First-principles data

Calculations on Sn3Si11 (space group I-4m2) with DFT-PBEsol yield a density of states within about 0.4 eV of the Fermi level of 0.073 states/eV per atom, a shear modulus (Hill average) of 46.87 GPa, a Young's modulus (Hill average) of 117.1 GPa, an elastic constant C11 of 140.8 GPa, an elastic constant C12 of 40.07 GPa and an elastic constant C13 of 53.50 GPa.

Calculations on TiNi4 (space group I4/m) with optPBE-vdW yield a density of states within about 0.4 eV of the Fermi level of 1.287 states/eV per atom.

With DFT (r2SCAN), we obtain for Sc2AgGa3 (space group Pmm2) a density of states within about 0.4 eV of the Fermi level of 0.498 states/eV per atom and a highest zone-centre vibration of the computed cell of 257.3 cm⁻¹.

With optB88-vdW, we obtain for MnP-type NiSi (space group Pnma) a density of states within about 0.4 eV of the Fermi level of 0.280 states/eV per atom.

With AM05+U, we obtain for MgCdCu4O6 (space group Pmm2) (remark: doubtful: a missing or small moment may come from starting with too little spin, or none) a density of states within about 0.4 eV of the Fermi level of 0.306 states/eV per atom.

With DFT (r2SCAN), we obtain for CaCu2In (space group Pmma) a density of states within about 0.4 eV of the Fermi level of 0.397 states/eV per atom.

With MS2, we obtain for Ta10VMo (space group I4/mmm) a density of states within about 0.4 eV of the Fermi level of 1.280 states/eV per atom.

With DFT (r2SCAN), we obtain for Ti3TaSe6Te2 (space group P2/m) a density of states within about 0.4 eV of the Fermi level of 0.431 states/eV per atom.

Calculations on Yb2AgPtSb2 (space group P-4m2) with optB86b-vdW (remark: doubtful) yield a density of states within about 0.4 eV of the Fermi level of 0.432 states/eV per atom.

Calculations on TaTi2Fe3Co3Si3 (space group Imm2) with TM yield a density of states within about 0.4 eV of the Fermi level of 0.423 states/eV per atom, a spin polarisation near the Fermi level of 93.87 % and a largest spin moment on one atom of 0.821 μB.

With hybrid DFT (HSE06), we obtain for Sc4Ag4AlIn3 (space group Imm2) a density of states within about 0.4 eV of the Fermi level of 0.531 states/eV per atom, a highest zone-centre vibration of the computed cell of 280.8 cm⁻¹ and an energy of mixing from ScAgIn and ScAgAl in the P-6m2 structure of 2.731 meV/atom.

With DFT (LDA), we obtain for Ta2Nb2Co (space group I4/mmm) a density of states within about 0.4 eV of the Fermi level of 0.922 states/eV per atom.

Calculations on La6SbAs3Se2 (space group C2) (lattice parameters set to Y6SbAs3Se2 values) with hybrid DFT (HSE06) yield a density of states within about 0.4 eV of the Fermi level of 0.246 states/eV per atom.

Calculations on Ta8AlGaGe2 (space group P422) (+2.4% equibiaxial strain in (001), other strain components zero) with DFT-PBEsol yield a density of states within about 0.4 eV of the Fermi level of 0.629 states/eV per atom, an energy relative to the unstrained cell of 27.41 meV/atom and a mean in-plane stress, positive in tension of 10.50 GPa.

With hybrid DFT (HSE06), we obtain for Mn4Al4SiGe3 (space group I4mm) a density of states within about 0.4 eV of the Fermi level of 0.301 states/eV per atom, a spin polarisation near the Fermi level of -24.97 % and a largest spin moment on one atom of 3.767 μB.

With DFT-PBEsol, we obtain for VAl5 (space group P6_322) a density of states within about 0.4 eV of the Fermi level of 0.624 states/eV per atom, a shear modulus (Hill average) of 70.46 GPa, a Young's modulus (Hill average) of 174.2 GPa, an elastic constant C11 of 188.2 GPa, an elastic constant C12 of 60.26 GPa and an elastic constant C13 of 71.09 GPa.